According to HSE06 ΔSCF on r2SCAN+rVV10 geometries, a C atom (in a molecule with no bond to the surface; bonded to H and 2 N; C-N 1.32 to 1.36 Å) of intact adsorbed 1,2,4-triazole on amorphous SiO₂ bearing 4.1 OH groups per square nanometer (0.69 nm⁻² coverage) (remark: not checked against measurements; one small patch, and a learned potential made the glass; the surface is metastable, as it has a lower form) has a core-level C 1s binding-energy shift (relative to C bonded to H and 2 N in gaseous triazole, 1.32 and 1.36 Å from its heavy neighbours) of 0.22 eV.